Task: estimate the RPA@r2SCAN result for hexagonal MoAs2 (P6_3/mmc).
Answer: formation energy from the elements -0.17 eV per atom

Q: What does r2SCAN meta-GGA give for trigonal Zr6Ge2N (P-31m)?
A: The formation energy from the elements is -0.61 eV per atom.

Q: What does PBEsol+SOC give for hexagonal InSnCu2 (P-6m2) (SL with (m, n) = (1, 1)) (remark: doubtful: it includes the strain energy of another functional's geometry)?
A: The formation energy from the elements is -0.03 eV per atom.

Q: What does DFT (PBEsol) give for orthorhombic Ni2Pd2Si (Cmm2) (SL with (m, n) = (2, 2))?
A: The formation energy from the elements is -0.31 eV per atom.

Task: estimate the MS2 result for HfZrGe4 (Amm2) (1 + 1 superlattice) (remark: doubtful: it includes the strain energy of another functional's geometry).
Answer: formation energy from the elements -0.62 eV per atom

Q: What does MS-PBEl give for tetragonal AlGaSnBi2 (P4/mmm) (SL with (m, n) = (2, 2)) (remark: doubtful: it includes the strain energy of another functional's geometry)?
A: The formation energy from the elements is 0.14 eV per atom.

Task: estimate the MACE-MPA-0 (machine-learned potential) result for orthorhombic Cr2Ru3Rh3Zn4 (Pmmm) (SL with (m, n) = (2, 2)).
Answer: formation energy from the elements -0.11 eV per atom

Q: What does r2SCAN meta-GGA give for rhombohedral Ag2AlGaO4 (R-3m) (SL with (m, n) = (2, 2))?
A: The formation energy from the elements is -1.80 eV per atom.